compound & symmetry & system & method & remark & integrated spin magnetization in the atom's Voronoi volume [electrons] \\
\hline
4H-SiC & P6₃mc, hexagonal & O in an interstitial position adjacent to a Be atom occupying a Si lattice site, 4H polytype, charge -1, spin 1/2, on the quasi-cubic site of Si, about Cs symmetry, nucleus: Si with 1 O at 1.67 Å and 3 C at 1.83 to 1.87 Å, 2.49 Å from the atom with the most spin & PBEsol on HSE06 geometries & - & 0.017 \\
orthorhombic HfO₂ & Pca2₁, orthorhombic & N atom occupying an O lattice site adjacent to an Al atom occupying a Hf lattice site, charge +3, spin 1/2, on the O site with 3 Hf at a mean 2.10 Å, about C1 symmetry, nucleus: Hf with 7 O at 2.09 to 2.25 Å, 3.17 Å from the atom with the most spin & PBEsol on HSE06 geometries & the electron may be partly the host's own & 0.006 \\